Calculated properties

hybrid DFT (HSE06) gives Ti3VAu2 in Cm a volume of 16 Å³/atom.
DFT (PBEsol) predicts that Na2HfF6 in Immm has a lowest Γ-point phonon frequency excluding acoustic modes (imaginary reported as negative) of 26.52 cm-1.